{"compound": "monoclinic ZrO2", "space_group": "P21/c", "system": "interstitial N, charge +2, spin 1/2, about C1 symmetry, nucleus: Zr with 7 O at 2.03 to 2.28 Å, 2.96 Å from the atom with the most spin", "method": "DD-PBE0 on HSE06 geometries", "remark": "the isotropic part lacks core polarization", "axial ⁹¹Zr hyperfine coupling b (A∥ = a + 2b) [MHz]": -1.95}